{"formula": "trigonal GaSbP2", "sg": "No. 156", "xc": "DFT (LDA)", "density [g/cm³]": 4.530, "mean distance to the nearest neighbour [Å]": 2.430, "lattice constant a [Å]": 3.778, "lattice constant c [Å]": 15.03, "mean distance from the Sb site to its 4 nearest neighbours [Å]": 2.687}
{"formula": "rhombohedral Rb5MnGe8", "sg": "No. 166", "xc": "DFT-PBE", "volume [Å³/atom]": 34}
{"formula": "spinel CdCr2S4", "sg": "Fd-3m", "case": "+0.75% biaxial strain in the (001) plane", "xc": "PET-OMat-S (machine-learned potential)", "energy relative to the unstrained cell [meV/atom]": 0.483, "mean in-plane stress, positive in tension [GPa]": 0.557}
{"formula": "Rb2WCl6", "sg": "Fm-3m", "xc": "PET-OMat-S (machine-learned potential)", "longitudinal speed of sound in a polycrystal [km/s]": 2.303, "transverse speed of sound in a polycrystal [km/s]": 1.203, "elastic Debye temperature [K]": 128.8}
{"formula": "strontium acetylide-I", "xc": "MACE-MPA-0 (machine-learned potential)", "lowest optical phonon at the zone centre (negative if imaginary) [cm⁻¹]": 198.5}
{"formula": "hexagonal Hf3Co3GeSi2", "sg": "No. 189", "xc": "SevenNet-0 (machine-learned potential)", "shear modulus (Hill average) [GPa]": 53.50, "Young's modulus (Hill average) [GPa]": 145.0, "elastic constant C11 [GPa]": 226.2, "elastic constant C12 [GPa]": 128.2, "elastic constant C13 [GPa]": 143.6, "elastic constant C33 [GPa]": 216.4}
{"formula": "orthorhombic ordered Ba0.5Sr0.5ZrO3", "sg": "No. 44", "xc": "DFT-PBEsol", "volume [Å³/atom]": 14}
{"formula": "GaB3N2P2", "sg": "Pmm2", "case": "at 8 GPa", "xc": "rVV10", "computed band gap [eV]": 0.5}
{"formula": "monoclinic Hf3NbTi2C6", "sg": "No. 12", "case": "biaxially strained by +1% in the (001) plane", "xc": "PET-MAD-S 1.6 (machine-learned potential)", "energy relative to the unstrained cell [meV/atom]": 3.546, "mean in-plane stress, positive in tension [GPa]": 4.917}
{"formula": "NaCl-type lithium iodide", "case": "under an applied pressure of 1 GPa", "xc": "DFT-HSE06", "computed smallest direct gap [eV]": 5.372, "measured": "LiI (Fm-3m) at ambient pressure: band gap 5.9 eV"}
{"formula": "rhombohedral BiGaO3", "sg": "No. 161", "xc": "PET-OMAD-S (machine-learned potential)", "volume [Å³/atom]": 12}
{"formula": "monoclinic Ta2PdS6", "sg": "No. 12", "case": "under +3.38% shear between [010] and [001]", "xc": "PBE+D3(BJ)", "density of states within about 0.2 eV of the Fermi level [states/eV per atom]": 0.138, "energy relative to the unstrained cell [meV/atom]": 2.125, "shear stress [GPa]": 1.075}